First-principles data

Mo13N24 (P-6m2, hexagonal) | DFT-r2SCAN | volume 9.5 Å³ per atom
MoCuCd6As16 (I222) | r2SCAN+rVV10 | volume 23.6 Å³ per atom